Calculated properties

According to HISS, C15 V₂Ta (Fd3̄m) ((111) in-plane biaxial strain of +1.6%) has a computed electronic band gap of 0.0 eV. Measurements on unstrained V2Ta (C-15, Fd-3m) find a band gap of 0 eV (a metal, no gap).

At the HSE06 hybrid DFT level, Mg2HgSn (Fm-3m) shows a computed electronic band gap of 0.0 eV.

According to HSE06 hybrid DFT, TlMgO₆Br (P312) (constrained to the MgTlO₆I lattice) (remark: doubtful) has a computed electronic band gap of 0.8 eV.

At the HSE06 hybrid DFT level, ordered GeS₀.₂Se₀.₂Te₀.₆ (Cm) ((001) in-plane biaxial strain of +1%) shows a computed electronic band gap of 0.7 eV.

At the DD-RSH-CAM level, selenium dioxide (SeO₂) (P2₁2₁2₁) shows a computed electronic band gap of 5.8 eV.

At the HSE12s level, Ti₃Te (P6₃/mmc) shows a computed electronic band gap of 0.0 eV.

At the evGW0@r2SCAN level, Si2STeSe2 (Cm) shows a computed electronic band gap of 3.1 eV.

At the HSE06 hybrid DFT level, Rh3Si (I4/mcm) shows a computed electronic band gap of 0.0 eV.

At the HISS+SOC level, ordered Sr₀.₅Ca₀.₅I₂ (P2/m) ((100) in-plane biaxial strain of -2%) shows a computed electronic band gap of 4.7 eV.

According to TASK, magnesium titanate (MgTiO₃) (Cmcm) has a computed electronic band gap of 2.8 eV. In experiments on MgTiO3 (geikielite, R-3), the band gap is 3.7 eV.

At the r2SCAN+rVV10 level, SbSeCl (C2/m) (+3% biaxial strain parallel to (100), zero out-of-plane strain) shows a computed electronic band gap of 1.1 eV.

According to HISS, ordered Sn₀.₄Si₀.₂Ge₀.₄ (R3m) (under 8 GPa pressure) has a computed electronic band gap of 0.0 eV.

According to r2SCAN meta-GGA, InIrZrMg (F4̄3m) ((001) in-plane biaxial strain of +1.5%) has a computed electronic band gap of 0.8 eV.

According to GGA-PBEsol, Ru₂Sc₃Si (P4/mmm) (constrained to the Sc₃Ru₂Ga lattice) has a computed electronic band gap of 0.0 eV.

At the HSE06 hybrid DFT level, Ni₂LaMgP₂ (P3̄m1) ((112̄0) in-plane biaxial strain of -1%) shows a computed electronic band gap of 0.0 eV.

At the DSH level, calcium peroxide (CaO₂) (Immm) ((100) in-plane biaxial strain of -0.75%) shows a computed electronic band gap of 6.4 eV.